Relaxed structures from a DFT study of Ga on In's site at the In core of the 30° Shockley partial in InP (F-43m)

They can include metastable forms and reference structures, such as a clean host or a free molecule. Learned potentials proposed many of the starting structures, and made any amorphous part.

The defect in the dipole's cell (GaIn287P288, charge +2), relaxed in r2SCAN:
576
Lattice="22.3452 -20.4671 0.9988 21.172 20.4671 -0.9253 0 0 16.707" pbc="T T T"
P 13.006 9.787 -0.4
P 27.513 9.783 -0.251
In 15.432 10.636 -0.28
In 29.912 10.635 -0.341
P 15.461 13.205 -0.264
P 17.896 6.39 -0.225
P 25.143 6.376 -0.186
In 20.314 7.229 -0.186
In 27.541 7.233 -0.239
P 20.284 9.785 -0.208
In 22.697 10.631 -0.2
P 22.699 13.187 -0.166
In 17.89 14.043 -0.182
In 25.105 14.037 -0.199
P 22.818 2.968 -0.098
In 17.972 3.838 -0.15
In 25.217 3.823 -0.115
P 17.959 16.605 -0.096
P 25.129 16.592 -0.119
In 20.386 17.472 -0.069
In 15.863 0.443 0.039
In 22.949 0.416 0.034
P 13.525 -0.479 0.142
In 20.703 -2.983 0.175
In 13.55 -3.033 0.294
In 27.994 -2.974 0.261
P 30.525 -7.238 0.402
P 32.977 -3.763 0.403
In 11.178 -6.566 0.484
In 32.945 -6.351 0.499
P 11.228 -4.051 0.494
P 8.741 -7.292 0.619
In 6.348 -3.008 0.737
In 35.413 -2.922 0.835
P 6.39 -0.445 0.869
In 4.057 0.468 0.986
P 42.932 -0.434 1.078
In 40.539 0.433 1.135
P 35.575 -0.37 1.209
P 4.405 3.002 1.241
In 6.859 3.83 1.305
P 6.921 6.387 1.422
In 35.888 3.909 1.492
P 9.974 -0.638 1.632
P 33.453 3.185 1.593
P 35.971 6.449 1.558
In 9.359 7.199 1.62
P 11.894 2.921 1.72
In 31.148 7.271 1.705
P 31.138 9.815 1.725
In 11.794 10.661 1.671
In 14.304 3.825 1.848
P 14.245 6.383 1.767
P 28.761 6.395 1.84
P 16.653 9.791 1.818
In 26.31 10.632 1.846
In 28.85 3.845 1.901
P 21.527 6.379 1.91
In 16.669 7.23 1.852
In 23.935 7.227 1.903
P 23.904 9.782 1.886
In 19.074 10.634 1.878
P 19.091 13.194 1.909
P 26.305 13.186 1.876
In 21.507 14.046 1.93
P 31.262 -0.455 2.029
P 19.191 2.979 1.961
P 26.455 2.976 1.965
In 21.602 3.825 1.981
P 21.563 16.605 2.016
In 23.977 17.47 1.994
P 24.175 -0.44 2.129
In 12.245 0.41 2.145
In 19.356 0.43 2.142
In 26.564 0.424 2.111
In 21.934 -16.615 2.241
P 16.955 -0.424 2.189
P 19.519 -17.479 2.284
P 22.004 -14.059 2.331
In 24.422 -13.21 2.339
In 21.995 -6.389 2.343
P 21.93 -3.834 2.269
In 17.105 -2.977 2.301
In 24.34 -2.992 2.282
In 33.483 0.72 2.293
In 17.204 -13.179 2.393
P 24.443 -10.651 2.373
P 17.201 -10.631 2.424
In 19.611 -9.786 2.374
In 26.864 -9.811 2.42
P 19.584 -7.233 2.359
P 26.854 -7.249 2.391
In 14.754 -6.4 2.447
P 14.711 -3.845 2.409
P 29.23 -3.842 2.373
In 31.643 -2.965 2.417
In 29.273 -6.405 2.469
In 9.963 -3.102 2.477
P 31.727 -10.69 2.567
In 12.374 -9.813 2.566
P 12.358 -7.267 2.608
P 34.164 -7.227 2.61
In 7.535 -6.44 2.716
In 36.596 -6.401 2.815
P 7.56 -3.889 2.775
In 7.82 0.428 2.802
P 36.657 -3.834 2.896
In 39.105 -3.006 2.999
P 2.964 -0.437 3.09
In 0.578 0.438 3.139
P 39.349 -0.453 3.207
In 36.965 0.391 3.284
P 8.133 2.927 3.378
P 37.066 2.97 3.537
In 10.592 3.721 3.747
P 10.584 6.306 3.731
In 34.777 7.288 3.662
In 32.372 4.003 3.789
P 32.351 6.524 3.804
In 13.001 7.207 3.838
P 13.006 9.783 3.777
In 29.931 10.65 3.829
In 27.554 7.244 3.932
P 27.527 9.795 3.923
In 15.431 10.632 3.898
P 15.457 13.199 3.913
P 15.53 2.972 3.974
P 30.043 2.971 3.983
In 17.956 3.821 4.032
In 25.235 3.828 4.049
P 17.888 6.379 3.954
P 25.155 6.382 3.989
In 20.307 7.226 3.991
P 20.285 9.785 3.969
In 22.699 10.637 3.977
P 22.713 13.197 4.01
In 17.883 14.039 4
In 25.123 14.055 3.978
P 22.833 2.975 4.074
P 17.945 16.599 4.09
P 25.187 16.616 4.057
In 20.368 17.464 4.114
P 27.743 -0.453 4.227
P 20.593 -0.432 4.22
In 15.666 0.428 4.24
In 22.985 0.424 4.213
In 30.124 0.397 4.159
P 23.125 -17.473 4.325
In 25.55 -16.612 4.335
In 18.298 -16.617 4.372
P 25.627 -14.055 4.432
In 20.799 -13.203 4.424
P 23.207 -7.241 4.439
P 18.323 -3.834 4.383
P 25.563 -3.847 4.388
In 20.724 -2.984 4.353
In 27.977 -2.999 4.434
P 13.226 -0.433 4.37
P 18.388 -14.059 4.465
In 28.053 -13.212 4.502
P 20.812 -10.645 4.46
P 28.089 -10.649 4.52
In 16.006 -9.786 4.525
In 23.228 -9.799 4.457
P 15.979 -7.239 4.519
In 18.382 -6.386 4.451
In 25.625 -6.405 4.468
In 13.478 -2.983 4.475
P 13.606 -10.643 4.621
In 30.517 -9.805 4.634
P 30.531 -7.228 4.573
P 32.988 -3.736 4.553
In 11.115 -6.355 4.669
In 32.948 -6.327 4.666
P 11.059 -3.765 4.687
P 8.738 -7.265 4.794
In 6.433 -3.001 4.906
In 35.454 -2.979 4.994
P 6.727 -0.441 4.995
In 4.281 0.427 5.132
In 33.6 0.69 5.113
P 42.882 -0.442 5.273
In 40.503 0.436 5.331
P 35.83 -0.467 5.418
P 4.439 2.982 5.409
In 6.88 3.814 5.463
P 6.93 6.377 5.585
In 35.957 3.923 5.654
P 35.987 6.462 5.733
In 9.363 7.2 5.789
In 11.793 10.664 5.843
P 11.843 2.887 5.927
P 33.57 3.13 5.86
P 14.231 6.36 5.949
In 31.14 7.306 5.908
P 31.134 9.843 5.918
In 14.276 3.795 6.037
In 28.82 3.841 6.047
P 28.763 6.395 6.015
In 16.657 7.219 6.029
P 16.648 9.782 5.996
In 26.31 10.627 6.019
P 19.198 2.98 6.133
P 21.529 6.38 6.084
In 23.937 7.226 6.074
P 23.904 9.78 6.061
In 19.07 10.629 6.055
P 19.091 13.19 6.086
P 26.3 13.178 6.057
In 21.508 14.046 6.104
P 31.507 -0.368 6.232
P 26.433 2.972 6.151
In 21.608 3.826 6.15
P 21.568 16.606 6.187
In 23.981 17.48 6.155
P 16.974 -0.431 6.287
P 24.174 -0.44 6.326
In 19.368 0.431 6.279
In 26.563 0.421 6.305
P 19.501 -17.474 6.448
In 21.919 -16.61 6.415
P 22 -14.054 6.506
In 24.417 -13.198 6.516
P 24.446 -10.64 6.548
P 19.586 -7.228 6.544
In 21.998 -6.388 6.524
P 14.713 -3.85 6.535
P 21.931 -3.833 6.456
P 29.263 -3.818 6.539
In 17.105 -2.982 6.458
In 24.342 -2.993 6.462
In 17.219 -13.171 6.566
P 17.209 -10.622 6.609
In 19.618 -9.782 6.555
In 26.869 -9.8 6.599
P 26.867 -7.236 6.566
In 14.761 -6.402 6.604
In 29.289 -6.387 6.64
In 31.677 -2.91 6.57
In 12.105 0.403 6.565
P 31.727 -10.69 6.739
In 12.377 -9.81 6.699
P 12.362 -7.266 6.697
P 34.161 -7.223 6.779
In 7.531 -6.456 6.905
In 9.928 -3.101 6.916
In 36.598 -6.421 7.001
P 7.53 -3.909 6.995
P 36.659 -3.856 7.088
In 39.099 -3.004 7.187
P 2.989 -0.424 7.188
In 7.679 0.444 7.228
In 0.593 0.44 7.272
P 39.344 -0.45 7.43
In 36.986 0.47 7.485
P 8.089 2.964 7.579
P 9.931 -0.628 7.741
P 37.111 3.015 7.729
In 34.774 7.312 7.825
In 10.561 3.742 7.943
In 32.363 3.946 7.949
P 10.575 6.321 7.909
P 32.367 6.48 7.977
In 12.996 7.212 8.014
P 13.005 9.788 7.951
In 29.912 10.641 8.021
P 15.561 2.978 8.147
P 17.896 6.392 8.13
In 27.545 7.232 8.105
P 20.285 9.786 8.146
P 27.515 9.782 8.102
In 15.433 10.63 8.078
P 15.463 13.197 8.099
P 30.019 3.009 8.157
In 17.974 3.84 8.204
In 25.215 3.826 8.229
P 25.146 6.378 8.167
In 20.314 7.23 8.166
In 22.698 10.631 8.152
P 22.7 13.187 8.187
In 17.889 14.041 8.178
In 25.106 14.037 8.155
P 25.13 16.592 8.235
In 30.196 0.466 8.263
P 22.816 2.97 8.255
P 17.957 16.605 8.27
In 20.386 17.471 8.292
P 20.548 -0.426 8.404
P 27.824 -0.439 8.388
In 15.862 0.445 8.393
In 22.952 0.419 8.394
P 23.124 -17.472 8.493
In 25.554 -16.615 8.495
In 20.707 -2.978 8.53
P 13.524 -0.477 8.496
In 18.348 -16.602 8.563
P 25.628 -14.058 8.598
P 18.4 -14.047 8.644
In 20.811 -13.194 8.604
P 20.823 -10.638 8.638
In 23.237 -9.792 8.637
P 23.22 -7.235 8.616
In 18.369 -6.38 8.629
In 25.637 -6.395 8.643
P 18.3 -3.825 8.563
P 25.585 -3.835 8.563
In 13.551 -3.031 8.648
In 28.003 -2.993 8.598
In 28.059 -13.226 8.669
P 28.089 -10.658 8.694
In 15.993 -9.778 8.7
P 15.96 -7.226 8.699
P 30.525 -7.234 8.75
P 32.966 -3.752 8.725
P 13.58 -10.609 8.797
In 30.515 -9.813 8.809
In 11.179 -6.563 8.838
In 32.944 -6.347 8.841
P 11.229 -4.049 8.848
P 8.742 -7.287 8.977
In 6.349 -3.011 9.091
In 35.415 -3.015 9.161
P 6.39 -0.446 9.225
In 4.057 0.468 9.343
P 35.717 -0.449 9.533
P 42.937 -0.435 9.453
In 40.548 0.437 9.518
P 4.403 3.003 9.594
In 6.858 3.831 9.657
In 35.984 3.938 9.834
P 6.92 6.388 9.775
In 33.553 0.679 9.949
P 35.979 6.469 9.898
P 9.974 -0.637 9.985
In 9.359 7.199 9.973
In 11.793 10.66 10.021
P 11.894 2.922 10.073
P 33.564 3.16 10.083
P 14.245 6.384 10.12
In 31.149 7.285 10.078
P 31.139 9.826 10.096
In 14.305 3.826 10.201
In 28.803 3.856 10.237
P 28.763 6.403 10.193
In 16.669 7.23 10.208
P 16.653 9.79 10.177
P 23.905 9.783 10.239
In 19.074 10.632 10.233
In 26.311 10.632 10.197
P 26.307 13.185 10.229
P 19.191 2.98 10.315
P 26.428 2.971 10.326
In 21.603 3.827 10.335
P 21.526 6.38 10.263
In 23.934 7.228 10.254
P 19.092 13.192 10.266
In 21.509 14.045 10.285
In 23.979 17.469 10.35
P 31.386 -0.433 10.444
P 21.566 16.603 10.373
P 16.952 -0.423 10.543
P 24.197 -0.438 10.482
In 12.244 0.411 10.498
In 19.352 0.431 10.495
In 26.592 0.422 10.456
P 19.516 -17.473 10.646
In 21.935 -16.612 10.599
P 21.936 -3.831 10.622
In 24.348 -2.99 10.633
P 22.005 -14.055 10.686
In 17.22 -13.169 10.74
In 24.424 -13.206 10.694
P 24.447 -10.646 10.727
In 19.619 -9.781 10.727
P 19.588 -7.228 10.712
P 26.862 -7.241 10.744
In 22 -6.386 10.696
P 29.251 -3.829 10.722
In 17.105 -2.975 10.656
P 17.207 -10.623 10.776
In 26.869 -9.805 10.774
In 14.755 -6.397 10.801
In 29.285 -6.4 10.82
P 14.712 -3.842 10.763
In 9.963 -3.102 10.831
In 31.679 -2.993 10.776
P 31.725 -10.689 10.919
In 12.378 -9.809 10.919
P 12.359 -7.263 10.963
P 34.159 -7.225 10.958
In 7.537 -6.441 11.075
P 7.561 -3.889 11.13
In 36.593 -6.409 11.178
In 7.823 0.429 11.155
P 36.641 -3.834 11.265
In 39.09 -3.005 11.357
P 2.967 -0.438 11.45
In 0.583 0.439 11.506
P 39.287 -0.44 11.578
In 36.933 0.493 11.654
P 8.134 2.929 11.73
P 37.076 3.032 11.934
In 34.783 7.28 12.012
In 10.593 3.723 12.1
P 10.584 6.308 12.084
P 13.006 9.785 12.129
In 32.334 3.947 12.218
P 32.367 6.471 12.159
In 13.001 7.209 12.191
In 29.931 10.647 12.199
P 15.53 2.972 12.327
P 29.997 3.005 12.343
P 17.888 6.378 12.308
P 25.151 6.384 12.342
In 20.306 7.225 12.345
In 27.547 7.249 12.283
P 20.286 9.783 12.323
P 27.525 9.799 12.278
In 15.43 10.636 12.255
In 22.7 10.635 12.33
P 15.454 13.206 12.277
In 25.125 14.053 12.331
P 22.83 2.975 12.431
In 17.956 3.82 12.386
In 25.229 3.833 12.415
P 22.715 13.195 12.363
In 17.882 14.042 12.353
P 17.939 16.605 12.444
P 25.19 16.615 12.41
In 30.144 0.471 12.512
In 20.366 17.464 12.467
P 20.59 -0.433 12.569
P 27.788 -0.449 12.574
In 15.663 0.427 12.594
In 22.981 0.424 12.555
P 23.128 -17.472 12.682
In 18.333 -16.598 12.749
In 25.552 -16.611 12.69
P 18.322 -3.835 12.736
P 25.576 -3.839 12.741
In 20.724 -2.985 12.705
P 13.223 -0.434 12.724
P 25.626 -14.055 12.786
P 18.39 -14.044 12.823
In 20.806 -13.195 12.78
P 20.815 -10.638 12.816
In 23.232 -9.794 12.812
P 23.212 -7.235 12.793
In 18.381 -6.388 12.804
In 25.631 -6.4 12.822
In 13.477 -2.984 12.83
In 27.994 -3.003 12.787
In 28.053 -13.213 12.855
P 28.087 -10.65 12.874
In 16.005 -9.791 12.877
P 15.977 -7.243 12.872
P 30.524 -7.232 12.932
P 32.967 -3.762 12.927
P 13.602 -10.652 12.973
In 30.514 -9.81 12.989
In 11.115 -6.358 13.026
In 32.946 -6.358 13.026
P 11.059 -3.768 13.042
P 8.738 -7.267 13.155
In 6.436 -3 13.259
P 6.734 -0.44 13.349
In 35.408 -2.985 13.352
In 4.29 0.428 13.486
P 42.859 -0.44 13.626
P 35.663 -0.408 13.72
In 40.477 0.441 13.692
P 4.443 2.982 13.762
In 6.884 3.814 13.816
P 6.932 6.377 13.939
In 35.941 3.941 14.067
P 35.972 6.47 14.099
In 9.364 7.2 14.142
In 11.795 10.661 14.199
In 33.522 0.732 14.305
P 11.843 2.887 14.281
P 14.231 6.36 14.302
In 31.152 7.259 14.276
P 16.649 9.782 14.349
P 31.14 9.804 14.274
P 33.491 3.222 14.397
In 14.276 3.795 14.39
P 21.527 6.378 14.438
P 28.754 6.409 14.367
In 16.657 7.218 14.383
In 23.934 7.226 14.43
P 23.902 9.78 14.415
In 19.071 10.629 14.407
In 26.307 10.627 14.374
P 19.093 13.19 14.436
P 26.299 13.178 14.412
P 19.196 2.977 14.487
P 26.442 2.977 14.511
In 21.605 3.825 14.507
In 28.822 3.866 14.453
In 21.509 14.045 14.455
P 21.571 16.605 14.536
In 23.983 17.479 14.506
P 16.973 -0.435 14.639
P 31.365 -0.441 14.635
In 19.367 0.428 14.63
In 26.551 0.425 14.64
P 24.167 -0.441 14.663
P 19.51 -17.474 14.819
In 21.929 -16.608 14.775
P 21.931 -3.834 14.808
In 17.103 -2.986 14.811
In 24.342 -2.992 14.815
P 21.999 -14.053 14.863
In 17.215 -13.172 14.928
In 24.417 -13.198 14.872
P 24.444 -10.64 14.903
In 19.614 -9.784 14.91
P 19.583 -7.23 14.897
P 26.86 -7.239 14.923
In 21.996 -6.389 14.878
P 14.711 -3.856 14.889
P 29.246 -3.828 14.907
In 12.106 0.403 14.92
P 17.201 -10.626 14.964
In 26.867 -9.803 14.955
In 14.758 -6.41 14.959
In 29.282 -6.399 15.004
In 31.674 -2.998 14.979
P 31.728 -10.69 15.094
In 12.375 -9.824 15.057
P 12.36 -7.279 15.052
P 34.161 -7.226 15.141
In 7.529 -6.453 15.26
In 9.928 -3.101 15.271
In 36.589 -6.392 15.357
P 7.53 -3.907 15.35
P 36.631 -3.816 15.451
In 39.085 -3.002 15.537
P 2.991 -0.425 15.535
In 0.596 0.439 15.616
In 7.682 0.446 15.582
P 39.269 -0.441 15.766
In 36.899 0.468 15.889
P 8.091 2.965 15.933
P 9.933 -0.628 16.096
P 37.098 3.014 16.108
In 34.736 7.267 16.206
In 10.562 3.742 16.297
P 10.575 6.322 16.263
P 32.346 6.339 16.332
Ga 32.323 3.965 16.396
In 12.997 7.212 16.368
P 15.559 2.977 16.5
P 30.127 3.067 16.505
P 27.769 -0.42 16.731
In 30.128 0.508 16.676
P 23.133 -17.474 16.847
In 25.56 -16.615 16.849
P 20.545 -0.43 16.753
In 18.336 -16.602 16.923
P 18.296 -3.832 16.915
P 25.58 -3.832 16.917
P 25.629 -14.058 16.951
P 18.393 -14.049 17.003
In 20.805 -13.196 16.96
In 28.06 -13.227 17.022
P 28.089 -10.66 17.048
P 20.819 -10.64 16.992
In 23.234 -9.793 16.991
P 23.216 -7.236 16.97
In 18.36 -6.389 16.983
In 25.633 -6.392 17
In 15.975 -9.799 17.058
P 15.951 -7.243 17.053
P 13.561 -10.646 17.154
In 30.515 -9.815 17.164
